Computed values

## WMoS₄ (tungsten molybdenum sulfide) in P-6m2, no. 187, under biaxial strain of +1.5% in the (0001) plane
GFN1-xTB (tight binding) results
remark: doubtful: it relaxed to a cell whose proportions differ from the given one's by over 8%
directionally averaged hole effective mass (harmonic mean): 0.675 m_e
elastic strain energy: 5.069 meV per atom
avg. in-plane stress (+ = tension): 3.047 GPa